Computed values

BEEF-vdW on rev-vdW-DF2 geometries run on bare Cu(110) substrate, ordered monolayer of the thiol C8H18S (R-SH → RS* + ½ H2, R = octyl), 3.72 molecules/nm², 1 per cell (remark: not checked against measurements; without the metal adatoms that real thiolates bind; a thicker slab binds a little more weakly) finished: reaction energy per molecule (from the uncoated surface and the gas, negative if favourable) = -1.60 eV
optB88-vdW on rev-vdW-DF2 geometries run on bare Nb(110) substrate, ordered monolayer of the thiol C6H6S (R-SH → RS* + ½ H2, R = phenyl), 4.34 molecules/nm², 2 per cell (remark: not checked against measurements) finished: reaction energy per molecule (from the uncoated surface and the gas, negative if favourable) = -3.12 eV
optB88-vdW on rev-vdW-DF2 geometries run on bare tetragonal SrTiO3(001), TiO2-ended, ordered monolayer of the amine C4H11N (R-NH2 → RNH2*, R = butyl), 4.95 molecules/nm², 3 per cell (remark: not checked against measurements) finished: reaction energy per molecule (from the uncoated surface and the gas, negative if favourable) = -1.49 eV
rev-vdW-DF2 run on clean α-Al2O3(1-102) surface, ordered monolayer of the sulfonic acid C4H10O3S (R-SO3H → RSO3* + H*, R = butyl, H* on a surface anion), 4.11 molecules/nm², 1 per cell (remark: not checked against measurements) finished: reaction energy per molecule (from the uncoated surface and the gas, negative if favourable) = -3.63 eV, reaction energy per area (from the uncoated surface and the gas, negative if favourable) = -14.9 eV/nm²
BEEF-vdW on rev-vdW-DF2 geometries run on bare Ru(0001), ordered monolayer of the phosphonic acid C18H39O3P (R-PO(OH)2 → RPO3* + H2, R = octadecyl), 3.97 molecules per nm², 1 per cell (remark: not checked against measurements) finished: reaction energy per molecule (from the uncoated surface and the gas, negative if favourable) = -2.60 eV, work function of the uncoated surface = 5.23 eV
rev-vdW-DF2 run on bare Ni(111), ordered monolayer of the phosphonic acid C8H19O3P (R-PO(OH)2 → RPO3H* + ½ H2, R = octyl), 4.81 molecules per nm², 1 per cell (remark: not checked against measurements) finished: reaction energy per molecule (from the uncoated surface and the gas, negative if favourable) = -2.08 eV, reaction energy per area (from the uncoated surface and the gas, negative if favourable) = -10.0 eV/nm², work function of the uncoated surface = 5.36 eV
rev-vdW-DF2 run on OH-saturated 4H-SiC(0001), each outermost Si carrying one OH, ordered monolayer of the aminosilane C16H21NSi (O-H* + R-SiMe2(NMe2) → O-SiMe2R* + HNMe2, R = biphenyl-4-yl), 2.44 molecules/nm², 1 per cell (remark: not checked against measurements; on the hexagonally stacked one of this polytype's two terraces) finished: reaction energy per molecule (from the uncoated surface and the gas, negative if favourable) = -0.37 eV, reaction energy per area (from the uncoated surface and the gas, negative if favourable) = -0.9 eV/nm²
optB88-vdW on rev-vdW-DF2 geometries run on bare m-ZrO2(-111) surface, ordered monolayer of the carboxylic acid C8H8O2 (R-COOH → RCOO* + H*, R = benzyl, H* on a surface anion), 2.25 molecules/nm², 1 per cell (remark: not checked against measurements) finished: reaction energy per molecule (from the uncoated surface and the gas, negative if favourable) = -3.21 eV
r2SCAN+rVV10 on rev-vdW-DF2 geometries run on bare RuAl(110), ordered monolayer of the carboxylic acid C12H22O2 (R-COOH → RCOO* + ½ H2, R = undec-10-enyl), 3.19 molecules per nm², 2 per cell (remark: not checked against measurements; r2SCAN+rVV10's magnetism here may be an artefact) finished: reaction energy per molecule (from the uncoated surface and the gas, negative if favourable) = -2.14 eV, work function of the uncoated surface = 4.81 eV
r2SCAN+rVV10 on rev-vdW-DF2 geometries run on bare wurtzite ZnO(10-10), ordered monolayer of the thiol C2H6S (R-SH → RS* + H*, R = ethyl, H* on a surface anion), 3.98 molecules/nm², 2 per cell (remark: not checked against measurements) finished: reaction energy per molecule (from the uncoated surface and the gas, negative if favourable) = -2.11 eV
r2SCAN+rVV10 on rev-vdW-DF2 geometries run on bare W(110) substrate, ordered monolayer of the phosphonic acid C11H26NO3P (R-PO(OH)2 → RPO3H* + ½ H2, R = 11-aminoundecyl), 4.04 molecules/nm², 2 per cell (remark: not checked against measurements) finished: reaction energy per molecule (from the uncoated surface and the gas, negative if favourable) = -3.84 eV, work function of the uncoated surface = 5.02 eV
rev-vdW-DF2 run on bare Co(0001), ordered monolayer of the thiol C6H5F9S (R-SH → RS* + ½ H2, R = 1H,1H,2H,2H-perfluorohexyl), 3.81 molecules per nm², 2 per cell (remark: not checked against measurements) finished: reaction energy per molecule (from the uncoated surface and the gas, negative if favourable) = -2.13 eV, reaction energy per area (from the uncoated surface and the gas, negative if favourable) = -8.1 eV/nm², work function of the uncoated surface = 5.23 eV
optB88-vdW on rev-vdW-DF2 geometries run on bare rutile GeO2(110), ordered monolayer of the carboxylic acid C19H38O2 (R-COOH → RCOO* + H*, R = octadecyl, H* on a surface anion), 2.8 molecules per nm², 1 per cell (remark: not checked against measurements; sensitive to the slab's thickness) finished: reaction energy per molecule (from the uncoated surface and the gas, negative if favourable) = -4.10 eV
rev-vdW-DF2 run on bare Ag(111) substrate, ordered monolayer of the sulfonic acid C6H6O3S (R-SO3H → RSO3* + ½ H2, R = phenyl), 4.63 molecules/nm², 2 per cell (remark: not checked against measurements) finished: reaction energy per molecule (from the uncoated surface and the gas, negative if favourable) = -1.20 eV, reaction energy per area (from the uncoated surface and the gas, negative if favourable) = -5.5 eV/nm², work function of the uncoated surface = 4.78 eV
r2SCAN+rVV10 on rev-vdW-DF2 geometries run on bare GaN(10-10) surface, ordered monolayer of the carboxylic acid C12H24O3 (R-COOH → RCOO* + H*, R = 11-hydroxyundecyl, H* on a surface anion), 3.04 molecules/nm², 1 per cell (remark: not checked against measurements) finished: reaction energy per molecule (from the uncoated surface and the gas, negative if favourable) = -4.59 eV
r2SCAN+rVV10 on rev-vdW-DF2 geometries run on unpassivated (001) face of β-Mo2N, ordered monolayer of the phosphonic acid C18H39O3P (R-PO(OH)2 → RPO3H* + ½ H2, R = octadecyl), 3.69 molecules/nm², 2 per cell (remark: not checked against measurements; r2SCAN+rVV10's magnetism here may be an artefact; the uncoated surface has a lower, rebuilt form; protons moved, so the layer isn't quite the equation's product) finished: reaction energy per molecule (from the uncoated surface and the gas, negative if favourable) = -4.84 eV
optB88-vdW on rev-vdW-DF2 geometries run on bare MgO(100) surface, ordered monolayer of the amine C6H7N (R-NH2 → RNH2*, R = phenyl), 3.25 molecules/nm², 2 per cell (remark: not checked against measurements) finished: reaction energy per molecule (from the uncoated surface and the gas, negative if favourable) = -1.15 eV
r2SCAN+rVV10 on rev-vdW-DF2 geometries run on bare TiN(100) surface, ordered monolayer of the phosphonic acid C6H2F5O3P (R-PO(OH)2 → RPO3H* + ½ H2, R = pentafluorophenyl), 3.2 molecules/nm², 2 per cell (remark: not checked against measurements) finished: reaction energy per molecule (from the uncoated surface and the gas, negative if favourable) = -3.85 eV, work function of the uncoated surface = 2.79 eV
rev-vdW-DF2 run on adsorbate-free rutile-type TiO2(110), ordered monolayer of the phosphonic acid C12H11O3P (R-PO(OH)2 → RPO3H* + H*, R = biphenyl-4-yl, H* on a surface anion), 5.23 molecules/nm², 2 per cell (remark: not checked against measurements; sensitive to the slab's thickness; not every molecule is bonded to the surface; protons moved, so the layer isn't quite the equation's product) finished: reaction energy per molecule (from the uncoated surface and the gas, negative if favourable) = -2.32 eV, reaction energy per area (from the uncoated surface and the gas, negative if favourable) = -12.1 eV/nm²
optB88-vdW on rev-vdW-DF2 geometries run on bare Al(111) substrate, ordered monolayer of the alkyne C6H10 (R-C≡CH → RCC* + ½ H2, R = butyl), 3.63 molecules/nm², 1 per cell (remark: not checked against measurements; a thicker slab binds a little more weakly) finished: reaction energy per molecule (from the uncoated surface and the gas, negative if favourable) = -0.98 eV
optB88-vdW on rev-vdW-DF2 geometries run on bare Ta(110) substrate, ordered monolayer of the phosphonic acid C6H6F9O3P (R-PO(OH)2 → RPO3H* + ½ H2, R = 1H,1H,2H,2H-perfluorohexyl), 3.26 molecules/nm², 1 per cell (remark: not checked against measurements) finished: reaction energy per molecule (from the uncoated surface and the gas, negative if favourable) = -3.80 eV
r2SCAN+rVV10 on rev-vdW-DF2 geometries run on bare Au(111) substrate, ordered monolayer of the sulfonic acid C12H26O3S (R-SO3H → RSO3* + ½ H2, R = dodecyl), 3.43 molecules/nm², 1 per cell (remark: not checked against measurements; without the herringbone reconstruction) finished: reaction energy per molecule (from the uncoated surface and the gas, negative if favourable) = -1.11 eV, work function of the uncoated surface = 5.26 eV
BEEF-vdW on rev-vdW-DF2 geometries run on bare NiAl(110), ordered monolayer of the phosphonic acid C12H24F3O3P (R-PO(OH)2 → RPO3H* + ½ H2, R = 12,12,12-trifluorododecyl), 4.33 molecules per nm², 1 per cell (remark: not checked against measurements) finished: reaction energy per molecule (from the uncoated surface and the gas, negative if favourable) = -2.94 eV, work function of the uncoated surface = 4.93 eV
BEEF-vdW on rev-vdW-DF2 geometries run on bare TiC(100) surface, ordered monolayer of the phosphonic acid C4H11O3P (R-PO(OH)2 → RPO3H* + ½ H2, R = butyl), 3.06 molecules/nm², 2 per cell (remark: not checked against measurements) finished: reaction energy per molecule (from the uncoated surface and the gas, negative if favourable) = -1.59 eV, work function of the uncoated surface = 4.65 eV